First-principles data

Q: What does r²SCAN+U give for Fe2BiKO5 (space group C2/c)?
A: The largest local moment is 3.68 μ_B, the μ0M is 0.00 T and the energy of the lowest non-ferromagnetic order relative to the ferromagnetic state is -278 meV per magnetic atom.

Q: What does r²SCAN+U give for FeClF2 (space group P4/mmm)?
A: The magnetic moment is 0.00 Bohr magnetons per atom.